Calculated properties

crystal & case & theory & remark & spin density integrated over the atom's Voronoi cell [electrons] & site-projected net spin of s character (PAW sphere) [electrons] & spin-up minus spin-down p occupation in the atom's PAW sphere [electrons] & d contribution to the site's PAW-sphere spin magnetisation [electrons] \\
\hline
ferroelectric orthorhombic hafnium oxide & oxygen-oxygen pair (O$_{i}$–O$_{i}$), charge -1, spin 1/2, about C1 symmetry, nucleus: Hf with 9 O at 2.03 to 2.85 Å, 2.08 Å from the atom with the most spin & HSE06 & this charge is never the stable one; the electron may be partly the host's own & -0.014 & -0.001 & -0.001 & -0.014 \\